Formula & Symmetry & Method & Shear modulus [GPa] & Young's modulus [GPa] \\
\hline
Sn$_{2}$Hf$_{8}$Sc$_{2}$N$_{9}$ & P4/mmm & r²SCAN & 94 & 241 \\
Ti$_{8}$CsSb$_{9}$ & P$\bar{6}$m2 & r2SCAN+rVV10 & 34 & 88 \\
Zn2Be3Si5N10 & Pc & r²SCAN & 156 & 379 \\
Bi$_{3}$Hf$_{11}$Cs & P$\bar{3}$m1 & r2SCAN+rVV10 & 14 & 38 \\